Calculated properties

GGA-PBEsol predicts that CsIF6 (R-3) (remark: without LO-TO splitting) has a highest-frequency Γ mode without LO–TO splitting of 557 1/cm.

HSE06 hybrid DFT predicts that ScGe (Cmcm) (remark: without LO-TO splitting) has a highest-frequency Γ mode without LO–TO splitting of 271 1/cm.